Calculated properties

Mg at the Σ11 (113)[1-10] symmetric tilt grain boundary of fcc Ir, most stable solute configuration, Γ = 1/0.86 atoms/nm²; DFT-r2SCAN; shortest Mg-Ir distance from the solute: 2.74 Å; Bader charge of the Mg solute: 1.65 e; Voronoi volume of the Mg solute: 15.4 Å³